First-principles data

gaseous AlCl(OMe)⁻, singlet, anion of: chloro(methoxo)aluminium by ωB97X-D3(BJ) -> R_Al–Cl 2.335 Å, R_Al–O 1.763 Å, θ_Cl-Al-O 99 degrees
gaseous AlCl2(OiPr)⁻, doublet, anion of: dichloro(isopropoxo)aluminium by ωB97X-D3(BJ) -> center-to-ligand Al-Cl separation 2.211 Å, R_Al–O 1.745 Å, chlorine–aluminum–chlorine angle 106 degrees, Cl-Al-O bond angle (min.) 107 degrees, θ_max(Cl–Al–O) 110 degrees
TS for the homogeneous vapor-phase exchange of ligands that converts TiCl4 and Al(C2H5)3 into Ti(C2H5)Cl3 and Al(C2H5)2Cl, singlet path, step 2 of 2 by ωB97X-D3(BJ) -> d(Al–Cl) for the bond formed by the reaction 2.16 Å, Al-Cl MBO (bond formed on reaction) 0.92
gas-phase protolysis Al(N(CH3)2)3 + HCl → Al(N(CH3)2)2Cl + HN(CH3)2 by ωB97X-D3(BJ) -> Al-Cl bond length in the first product (bond formed by the reaction) 2.10 Å, Mayer bond order of the new Al-Cl bond in the first product 1.13, Hirshfeld atomic charge of aluminum in product 1 0.57 e, new H–N bond length in the second product 1.01 Å, Mayer bond order of the second product's new hydrogen–nitrogen bond 0.98
the gas-phase ligand exchange Al(CH3CH(CH3)O)(CH3)2 + SiH2Cl2 → Al(CH3)2Cl + SiH2ClOCH(CH3)2 by ωB97X-D3(BJ) -> Al-Cl bond length in the first product (bond formed by the reaction) 2.11 Å, Mayer bond order of the new Al-Cl bond in the first product 1.14, Hirshfeld atomic charge of aluminum in product 1 0.58 e, new Si–O bond length in the second product 1.63 Å, Mayer bond order of the second product's new silicon–oxygen bond 1.21, Hirshfeld charge of the silicon atom in the second product 0.40 e
gaseous AlCl2(NHMe) by PBE0-D3(BJ) -> Al-Cl bond length (central atom to ligand) 2.082 Å, Al-N bond length (central atom to ligand) 1.747 Å, intrinsic atomic orbital partial charge on the central aluminum 1.10 e, QTAIM atomic charge q(Al) at the central atom 2.41 e
the product complex of the gas-phase ligand exchange WCl6 + AlH(CH3)2 → WHCl5 + Al(CH3)2Cl, singlet by ωB97X-D3(BJ) -> d(Al–Cl) for the bond formed by the reaction 2.18 Å, Al-Cl MBO (bond formed on reaction) 0.91
gaseous AlCl2(NHMe)⁻, doublet, anion of: dichloro(methylamido)aluminium by ωB97X-D3(BJ) -> center-to-ligand Al-Cl separation 2.215 Å, R_Al–N 1.825 Å, chlorine–aluminum–chlorine angle 110 degrees, Cl-Al-N bond angle (min.) 105 degrees, θ_max(Cl–Al–N) 107 degrees